the tetragonal (P42/nmc) phase of HfO2 doped with Ba on 6.25% of cation sites, with 3.12% of the O sites vacant for charge compensation (clamped to the polar phase's (001) plane at +2% biaxial strain, in its own lowest orientation, one quasi-random Hf30Ba2O62 cell) was studied in r2SCAN (remark: not checked against measurements; the tetragonal cell is distorted, and is tetragonal only on average), where its minimum pseudocubic lattice parameter equals 5.068 Å, its median of the three pseudocubic lattice parameters equals 5.130 Å and its longest pseudocubic lattice parameter equals 5.401 Å.
Er-doped monoclinic HfO2 (P21/c) with Er on 6.25% of cation sites and charge-compensating vacancies on 1.56% of O sites (clamped to the polar phase's (001) plane at -2% biaxial strain, in its own lowest orientation, one quasi-random Hf30Er2O63 cell) was studied in PBEsol (remark: not checked against measurements), where its minimum pseudocubic lattice parameter equals 4.931 Å, its median of the three pseudocubic lattice parameters equals 5.135 Å and its longest pseudocubic lattice parameter equals 5.373 Å.
ZrO2:La,Si (antipolar Pbca, La = 6.25% of cations, Si = 3.12% of cations, compensating V_O = 1.56% of O sites) (stress-free, one quasi-random Zr29La2SiO63 cell) was studied in r²SCAN+rVV10 (remark: not checked against measurements), where its minimum pseudocubic lattice parameter equals 5.078 Å, its median of the three pseudocubic lattice parameters equals 5.131 Å and its longest pseudocubic lattice parameter equals 5.271 Å.
Te-substituted Hf0.5Zr0.5O2 (monoclinic, P21/c) with a Te cation fraction of 12.5% (stress-free, one quasi-random Hf14Zr14Te4O64 cell) was studied in r2SCAN (remark: not checked against measurements), where its minimum pseudocubic lattice parameter equals 5.179 Å, its median of the three pseudocubic lattice parameters equals 5.204 Å and its longest pseudocubic lattice parameter equals 5.382 Å.
tetragonal (P42/nmc) HfO2 with Mg on 6.25% of the cation sites and Ta on 12.5% of the cation sites (stress-free, one quasi-random Hf26Ta4Mg2O64 cell) was studied in LDA (remark: not checked against measurements; the tetragonal cell is distorted, and is tetragonal only on average), where its minimum pseudocubic lattice parameter equals 4.987 Å, its median of the three pseudocubic lattice parameters equals 5.005 Å and its longest pseudocubic lattice parameter equals 5.102 Å.
the tetragonal (P42/nmc) phase of HfO2 doped with Al on 6.25% of cation sites, with 1.56% of the O sites vacant for charge compensation (clamped to the polar phase's (001) plane at +2% biaxial strain, in its own lowest orientation, one quasi-random Hf30Al2O63 cell) was studied in PBEsol (remark: not checked against measurements; the tetragonal cell is distorted, and is tetragonal only on average), where its minimum pseudocubic lattice parameter equals 4.997 Å, its median of the three pseudocubic lattice parameters equals 5.098 Å and its longest pseudocubic lattice parameter equals 5.323 Å.
antipolar orthorhombic (Pbca) Hf0.5Zr0.5O2 with Al on 6.25% of the cation sites and compensating vacancies on 1.56% of the O sites (clamped to the polar phase's (111) plane at -2% biaxial strain, in its own lowest orientation, one quasi-random Hf15Zr15Al2O63 cell) was studied in LDA (remark: not checked against measurements), where its minimum pseudocubic lattice parameter equals 4.911 Å, its median of the three pseudocubic lattice parameters equals 4.977 Å and its longest pseudocubic lattice parameter equals 5.131 Å.
Within r2SCAN, vacancy-compensated Y-doped ZrO2 in the antipolar Pbca structure, 6.25% Y on cation sites, 1.56% V_O on O sites (clamped to the polar phase's (001) plane at +2% biaxial strain, in its own lowest orientation, one quasi-random Zr30Y2O63 cell) (remark: not checked against measurements) is found to have a minimum pseudocubic lattice parameter of 4.986 Å, a median of the three pseudocubic lattice parameters of 5.189 Å and a longest pseudocubic lattice parameter of 5.401 Å.
titanium-doped HfO2 in the polar Pca2_1 phase, Ti on 6.25% of cation sites (clamped to the polar phase's (001) plane at -3% biaxial strain, in its own lowest orientation, one quasi-random Hf30Ti2O64 cell) was studied in LDA (remark: not checked against measurements), where its minimum pseudocubic lattice parameter equals 4.809 Å, its median of the three pseudocubic lattice parameters equals 5.015 Å and its longest pseudocubic lattice parameter equals 5.223 Å.
Within r²SCAN+rVV10, antipolar Pbca ZrO2 co-doped with 3.12% Al on the cation sublattice and 1.56% F on the anion sublattice (stress-free, one quasi-random Zr31AlO63F cell) (remark: not checked against measurements) is found to have a minimum pseudocubic lattice parameter of 5.025 Å, a median of the three pseudocubic lattice parameters of 5.078 Å and a longest pseudocubic lattice parameter of 5.251 Å.
Within r2SCAN, tetragonal (P42/nmc) HfO2 with Dy on 18.8% of the cation sites and compensating vacancies on 4.69% of the O sites (stress-free, one quasi-random Hf26Dy6O61 cell) (remark: not checked against measurements; the tetragonal cell is distorted, and is tetragonal only on average; nearer to cubic than to tetragonal) is found to have a minimum pseudocubic lattice parameter of 5.125 Å, a median of the three pseudocubic lattice parameters of 5.133 Å and a longest pseudocubic lattice parameter of 5.160 Å.
Within LDA, the tetragonal (P42/nmc) phase of Hf0.25Zr0.75O2 doped with Ba on 6.25% of cation sites, with 3.12% of the O sites vacant for charge compensation (stress-free, one quasi-random Zr23Hf7Ba2O62 cell) (remark: not checked against measurements; the tetragonal cell is distorted, and is tetragonal only on average) is found to have a minimum pseudocubic lattice parameter of 5.074 Å, a median of the three pseudocubic lattice parameters of 5.098 Å and a longest pseudocubic lattice parameter of 5.120 Å.
Within r²SCAN+rVV10, dual cation-doped m-Hf0.5Zr0.5O2 (P21/c) with Gd on 12.5% and Ge on 6.25% of cation sites and charge-compensating vacancies on 3.12% of O sites (stress-free, one quasi-random Hf13Zr13Gd4Ge2O62 cell) (remark: not checked against measurements) is found to have a minimum pseudocubic lattice parameter of 5.177 Å, a median of the three pseudocubic lattice parameters of 5.182 Å and a longest pseudocubic lattice parameter of 5.333 Å.
monoclinic (P21/c) ZrO2 with Al on 12.5% of the cation sites and F on 6.25% of the anion sites (stress-free, one quasi-random Zr28Al4O60F4 cell) was studied in r2SCAN (remark: not checked against measurements), where its minimum pseudocubic lattice parameter equals 5.109 Å, its median of the three pseudocubic lattice parameters equals 5.129 Å and its longest pseudocubic lattice parameter equals 5.365 Å.
Within r2SCAN, the antipolar Pbca phase of HfO2 with 6.25% Ce substitution on the cation sublattice (clamped to the polar phase's (111) plane at -2% biaxial strain, in its own lowest orientation, one quasi-random Hf30Ce2O64 cell) (remark: not checked against measurements) is found to have a minimum pseudocubic lattice parameter of 5.008 Å, a median of the three pseudocubic lattice parameters of 5.053 Å and a longest pseudocubic lattice parameter of 5.212 Å.
monoclinic (P21/c) Hf0.5Zr0.5O2 with La on 6.25% of the cation sites and compensating vacancies on 1.56% of the O sites (clamped to the polar phase's (001) plane at -1% biaxial strain, in its own lowest orientation, one quasi-random Hf15Zr15La2O63 cell) was studied in r²SCAN+rVV10 (remark: not checked against measurements), where its minimum pseudocubic lattice parameter equals 5.015 Å, its median of the three pseudocubic lattice parameters equals 5.228 Å and its longest pseudocubic lattice parameter equals 5.313 Å.
titanium-doped ZrO2 in the polar Pca2_1 phase, Ti on 6.25% of cation sites (clamped to the polar phase's (001) plane at +2% biaxial strain, in its own lowest orientation, one quasi-random Zr30Ti2O64 cell) was studied in LDA (remark: not checked against measurements), where its minimum pseudocubic lattice parameter equals 4.935 Å, its median of the three pseudocubic lattice parameters equals 5.095 Å and its longest pseudocubic lattice parameter equals 5.305 Å.
dual cation-doped m-ZrO2 (P21/c) with Al on 3.12% and Sc on 3.12% of cation sites and charge-compensating vacancies on 1.56% of O sites (stress-free, one quasi-random Zr30AlScO63 cell) was studied in PBEsol (remark: not checked against measurements), where its minimum pseudocubic lattice parameter equals 5.129 Å, its median of the three pseudocubic lattice parameters equals 5.193 Å and its longest pseudocubic lattice parameter equals 5.279 Å.
Within LDA, P21/c-phase HfO2 doped with molybdenum (12.5% of cation sites), charge-balanced by cation vacancies (6.25% of cation sites) (stress-free, one quasi-random Hf26Mo4O64 cell) (remark: not checked against measurements) is found to have a minimum pseudocubic lattice parameter of 5.014 Å, a median of the three pseudocubic lattice parameters of 5.112 Å and a longest pseudocubic lattice parameter of 5.222 Å.
Within PBEsol, Y-doped monoclinic HfO2 (P21/c) with Y on 6.25% of cation sites and charge-compensating vacancies on 1.56% of O sites (clamped to the polar phase's (111) plane at +1% biaxial strain, in its own lowest orientation, one quasi-random Hf30Y2O63 cell) (remark: not checked against measurements) is found to have a minimum pseudocubic lattice parameter of 4.929 Å, a median of the three pseudocubic lattice parameters of 5.084 Å and a longest pseudocubic lattice parameter of 5.291 Å.
Within PBEsol, P42/nmc tetragonal Hf0.5Zr0.5O2:(La,F), La on 12.5% of cation sites, F on 6.25% of anion sites (stress-free, one quasi-random Hf14Zr14La4O60F4 cell) (remark: not checked against measurements; the tetragonal cell is distorted, and is tetragonal only on average) is found to have a minimum pseudocubic lattice parameter of 5.173 Å, a median of the three pseudocubic lattice parameters of 5.181 Å and a longest pseudocubic lattice parameter of 5.223 Å.
W-doped nonpolar orthorhombic HfO2 (Pbcn) with 12.5% W and 6.25% compensating vacancies, both as fractions of the cation sites (stress-free, one quasi-random Hf26W4O64 cell) was studied in PBEsol (remark: not checked against measurements), where its minimum pseudocubic lattice parameter equals 4.864 Å, its median of the three pseudocubic lattice parameters equals 5.194 Å and its longest pseudocubic lattice parameter equals 5.725 Å.
Within LDA, vacancy-compensated Mn-doped HfO2 in the antipolar Pbca structure, 3.12% Mn on cation sites, 1.56% V_O on O sites (stress-free, one quasi-random Hf31MnO63 cell) (remark: not checked against measurements) is found to have a minimum pseudocubic lattice parameter of 4.946 Å, a median of the three pseudocubic lattice parameters of 5.013 Å and a longest pseudocubic lattice parameter of 5.173 Å.
Within PBEsol, monoclinic (P21/c) ZrO2 with Si on 6.25% of the cation sites (clamped to the polar phase's (001) plane at -2% biaxial strain, in its own lowest orientation, one quasi-random Zr30Si2O64 cell) (remark: not checked against measurements; the monoclinic phase is strongly distorted) is found to have a minimum pseudocubic lattice parameter of 4.938 Å, a median of the three pseudocubic lattice parameters of 5.184 Å and a longest pseudocubic lattice parameter of 5.425 Å.
Within r²SCAN+rVV10, vacancy-compensated Sc-doped Hf0.5Zr0.5O2 in the antipolar Pbca structure, 6.25% Sc on cation sites, 1.56% V_O on O sites (stress-free, one quasi-random Hf15Zr15Sc2O63 cell) (remark: not checked against measurements) is found to have a minimum pseudocubic lattice parameter of 5.013 Å, a median of the three pseudocubic lattice parameters of 5.077 Å and a longest pseudocubic lattice parameter of 5.232 Å.
P21/c ZrO2 with 6.25% of the cations replaced by Si and 6.25% by Ti (stress-free, one quasi-random Zr28Si2Ti2O64 cell) was studied in HSE06 (remark: not checked against measurements; the monoclinic phase is strongly distorted), where its minimum pseudocubic lattice parameter equals 5.105 Å, its median of the three pseudocubic lattice parameters equals 5.111 Å and its longest pseudocubic lattice parameter equals 5.337 Å.
Within r²SCAN+rVV10, monoclinic (P21/c) ZrO2 with Y on 6.25% of the cation sites and Ta on 6.25% of the cation sites (clamped to the polar phase's (001) plane at -2% biaxial strain, in its own lowest orientation, one quasi-random Zr28Y2Ta2O64 cell) (remark: not checked against measurements) is found to have a minimum pseudocubic lattice parameter of 4.967 Å, a median of the three pseudocubic lattice parameters of 5.168 Å and a longest pseudocubic lattice parameter of 5.363 Å.
Within LDA, tetragonal HfO2 (P42/nmc) whose cation sites are 6.25% Gd and 3.12% Si and whose O sites are 1.56% vacant for charge compensation (stress-free, one quasi-random Hf29Gd2SiO63 cell) (remark: not checked against measurements; the tetragonal cell is distorted, and is tetragonal only on average) is found to have a minimum pseudocubic lattice parameter of 5.031 Å, a median of the three pseudocubic lattice parameters of 5.063 Å and a longest pseudocubic lattice parameter of 5.102 Å.
AFE Pbca HfO2 containing substitutional N (9.38% of anion sites) and compensating O vacancies (4.69% of O sites) (stress-free, Hf32O55N6 cell) was studied in LDA (remark: not checked against measurements), where its minimum pseudocubic lattice parameter equals 4.989 Å, its median of the three pseudocubic lattice parameters equals 5.029 Å and its longest pseudocubic lattice parameter equals 5.110 Å.
antipolar orthorhombic (Pbca) ZrO2 with Sr on 3.12% of the cation sites and compensating vacancies on 1.56% of the O sites (clamped to the polar phase's (111) plane at 0% biaxial strain, in its own lowest orientation, one quasi-random Zr31SrO63 cell) was studied in r²SCAN+rVV10 (remark: not checked against measurements), where its minimum pseudocubic lattice parameter equals 5.052 Å, its median of the three pseudocubic lattice parameters equals 5.111 Å and its longest pseudocubic lattice parameter equals 5.277 Å.
P21/c HfO2 with 3.12% of the cations replaced by Ba and 6.25% by Nb (stress-free, one quasi-random Hf29Nb2BaO64 cell) was studied in PBEsol (remark: not checked against measurements), where its minimum pseudocubic lattice parameter equals 5.113 Å, its median of the three pseudocubic lattice parameters equals 5.194 Å and its longest pseudocubic lattice parameter equals 5.272 Å.
Within HSE06, tetragonal (P42/nmc) ZrO2 with Ni on 6.25% of the cation sites and compensating vacancies on 3.12% of the O sites (stress-free, one quasi-random Zr30Ni2O62 cell) (remark: not checked against measurements; the tetragonal cell is distorted, and is tetragonal only on average) is found to have a minimum pseudocubic lattice parameter of 5.076 Å, a median of the three pseudocubic lattice parameters of 5.084 Å and a longest pseudocubic lattice parameter of 5.169 Å.